Calculated properties

HfSnSi<sub>2</sub>O<sub>8</sub> (P2/m)
functional: DFT-PBEsol
CBM effective mass: 0.50 m₀

AgYTe<sub>2</sub> (P-3m1)
functional: r2SCAN+D3(BJ)-ATM
CBM effective mass: 0.50 m₀

PS<sub>2</sub> (C2/m)
functional: rVV10
lowest optical-branch frequency at the BZ center (negative for an imaginary mode): -194.9 cm^-1

InAuI2 (C2/m), -0.5% uniaxial strain along [100]
functional: LMBJ
computed E<sub>gap</sub>: 0.80 eV